{"compound": "the reactant complex of the gas-phase ligand exchange WCl5 + Al(C2H5)3 → W(C2H5)Cl4 + Al(C2H5)2Cl", "system": "doublet", "method": "ωB97X-D3(BJ)", "interatomic distance R(W-Cl) for the bond cleaved during the reaction [Å]": 2.38, "tungsten-chlorine bond order from Mayer analysis for the bond that the reaction breaks": 0.80, "interatomic distance R(Al-C) for the bond cleaved during the reaction [Å]": 1.98, "aluminum-carbon bond order from Mayer analysis for the bond that the reaction breaks": 0.96, "W–C separation for the bond created by the reaction [Å]": 3.68, "W-C Mayer bond order (bond formed by the reaction)": 0.03}
{"compound": "gas-phase conversion of W(CH3)6 to W(CH3)5Cl via protonolysis by HCl with release of CH4", "method": "ωB97X-D3(BJ)", "r_W–Cl (new bond in product 1) [Å]": 2.32, "Mayer bond order of the new W-Cl bond in the first product": 1.06, "net atomic charge of W in the first product by Hirshfeld partitioning [e]": 0.63, "new H–C bond length in the second product [Å]": 1.10, "H–C Mayer bond order in the second product (new bond)": 1.00}